First-principles data

Q: What does r2SCAN + transition-state theory with a kT/h prefactor give for V_O near the m-HfO₂(001)/a-SiO₂ interface (2.2 Å into the amorphous SiO2 from interface 1, total charge 0, reaction: among the atoms of Si-Si + HCl, a step that breaks Si-Si and Cl-H and forms Hf-Cl, Hf-O, Si-Cl, Si-O and Si-H) (remark: one path at one site in one model; a more direct path may be much lower; HSE06 and r2SCAN have different tops; r2SCAN's zero-point terms may not suit the hybrids; not checked against measurements)?
A: The log10(kf/s⁻¹) with zero-point energy correction at 125 °C is -3.1, the log10(kf/s⁻¹) with zero-point energy correction at 400 °C is 3.7, the common logarithm of the zero-point-corrected back-reaction rate in s⁻¹ at 125 °C is -29.8 and the common logarithm of the zero-point-corrected back-reaction rate in s⁻¹ at 400 °C is -12.1.